First-principles data

the first transition state in the aqueous cleavage of the Si-N bond of Si(NH2)3-NH2 (a cluster model of silicon nitride) by acetic acid, 3 further explicit waters, etchant at 1 mol/L, associative path; at this point: Si-O forms by B3LYP-D4/C-PCM => Si–N(leaving group) distance 1.853 Å, abs(ν_imag) 87 cm^-1, Si···O distance for the bond being formed 2.227 Å, angle between the incoming and leaving groups at the reaction center 84 °